First-principles data

formula  space group  case  functional  result
MgBe4Se5  I-4, #82  -  HSE06  calculated least direct gap 4.07 eV; calculated band gap with spin-orbit coupling 3.49 eV
SrCuZnGaS4  P3_1, #144  -  HSEsol  calculated least direct gap 2.90 eV; density 4.14 g/cm³; energy above competing phases 34 meV/atom
Rh3InSnS2  R-3m, #166  no spin  HSE06  calculated least direct gap 0.52 eV; density 8.19 g/cm³
CaMgTiO4  Pnma, #62  -  HSE06  calculated least direct gap 6.24 eV
Mg3AlTe4  P2/m, #10  -  HSE06  calculated least direct gap 2.44 eV; calculated band gap with spin-orbit coupling 2.31 eV
Hf3Au4Sn4  I-42m, #121  -  HSE06  calculated least direct gap 1.28 eV; calculated band gap with spin-orbit coupling 0.60 eV
RbIn2Te4  C2/m, #12  -  HSE06  calculated least direct gap 1.49 eV
Tl3TaO4  Pmn2_1, #31  -  HSE06  calculated least direct gap 3.63 eV; calculated band gap with spin-orbit coupling 2.81 eV; density 7.74 g/cm³; energy above competing phases 48 meV/atom
AlCrV2O6  R3, #146  -  HSE06  calculated least direct gap 2.85 eV; density 4.80 g/cm³; energy above competing phases 29 meV/atom
SrLa2Al2TiO9  P3c1  -  HSE06  calculated least direct gap 4.81 eV; calculated band gap with spin-orbit coupling 4.73 eV
Li3Ti4Cl11  P3  -  HSE06  calculated least direct gap 1.45 eV
InNbO3  P2_1/c, #14  -  HSE06  calculated least direct gap 1.01 eV; calculated band gap with spin-orbit coupling 0.85 eV
NaBeN  Cmce, #64  -  HSE06  calculated least direct gap 2.46 eV
Mg2NCl  R-3m  -  HSE06  calculated least direct gap 3.65 eV
Mg3Nb6O11  P-3m1, #164  -  r²SCAN0  calculated least direct gap 2.66 eV; density 5.76 g/cm³; energy above competing phases -37 meV/atom
CuNbMo2S6  Pnma  -  HSE06  calculated least direct gap 0.99 eV; calculated band gap with spin-orbit coupling 0.98 eV
NaY6Zr2N9  P-6m2, #187  -  HSE06  calculated least direct gap 1.87 eV
RaHgTe2  I4/mcm, #140  -  HSE06  calculated least direct gap 1.52 eV
ordered LiTa0.5Nb0.5O3  R3, #146  -  HSE06  calculated least direct gap 5.16 eV
Ba2Zn(BO3)2  C2/m, #12  -  HSE06  calculated least direct gap 5.59 eV; calculated band gap with spin-orbit coupling 5.57 eV
Cu2Si3O7  Cmc2_1, #36  -  r²SCAN+U+rVV10  calculated least direct gap 2.63 eV
GaTaF6  Ia-3  -  HSE06  calculated least direct gap 5.30 eV
TiMo6S14Cl12  R-3m  -  HSE06  calculated least direct gap 2.76 eV
La3CdAlS7  P6_3, #173  -  HSE06  calculated least direct gap 3.37 eV; calculated band gap with spin-orbit coupling 3.26 eV
ordered Ga0.75Al0.25P  P-43m, #215  -  HSE06  calculated least direct gap 2.31 eV; calculated band gap with spin-orbit coupling 2.26 eV
Cu2Fe2Mo3O12  Pbcn, #60  -  r²SCAN+U  calculated least direct gap 1.68 eV
Na3TaSe4  P-42_1c, #114  -  HSE06  calculated least direct gap 2.44 eV; calculated band gap with spin-orbit coupling 2.36 eV
TlCuSc2O4  P-3m1, #164  -  HSEsol  calculated least direct gap 0.83 eV; calculated band gap with spin-orbit coupling 0.58 eV; density 6.59 g/cm³; energy above competing phases 57 meV/atom
Hf3CoIrCuInSb2  P3m1, #156  -  HSE06  calculated least direct gap 1.40 eV; calculated band gap with spin-orbit coupling 0.99 eV
Ca4H5(NH)(NH2)  Pmc21  -  r²SCAN  calculated least direct gap 3.45 eV
Be8Ge8BiP15  P1  -  r²SCANh  calculated least direct gap 1.04 eV; calculated band gap with spin-orbit coupling 0.57 eV; density 3.83 g/cm³; energy above competing phases 73 meV/atom
Ba2CaZrH2O4  P4/mbm, #127  -  r²SCAN  calculated least direct gap 3.50 eV